1. trigonal In$_3$P$_2$Sb (P3m1, no. 156), -1% biaxial strain in the (0001) plane: LDA energy relative to the unstrained cell 2.159 meV/atom, mean in-plane stress, positive in tension -1.268 GPa
2. cubic cadmium hafnate (Pm$\bar{3}$m, no. 221): GGA-PBEsol (remark: doubtful) density of states within about 0.2 eV of the Fermi level 0.067 states/eV per atom
3. B2 ruthenium monoaluminide (Pm$\bar{3}$m, no. 221), -0.5% biaxial strain in the (111) plane: GGA-PBEsol lowest optical phonon at the zone centre (negative if imaginary) 319.1 cm⁻¹
4. monoclinic MgO$_8$Zn$_7$ (Pm, no. 6): rigid-ion Morse (force field) volume 11.7 Å³/atom
5. BaCuSnS4 (I4mm): GGA-PBEsol energy of formation -0.55 eV/atom
6. HfZrO4 (R-3m): rSCAN volume 10.8 Å³/atom
7. trigonal N$_2$RuTa (P3m1, no. 156): TPSS density of states within about 0.2 eV of the Fermi level 0.383 states/eV per atom, mean Fermi velocity 5.376 10⁵ m/s
8. ferroelectric lithium metatantalate: GGA-PBEsol lattice constant a 5.128 Å, lattice constant c 13.74 Å, density 7.512 g/cm³, mean distance to the nearest neighbour 1.935 Å, shortest distance from O to its first shell of neighbours 1.910 Å, longest distance from O to its first shell of neighbours 2.274 Å; vs experiment: a = 5.153, c = 13.755 Å (rhombohedral), density 7.5 g/cm³ (single crystal)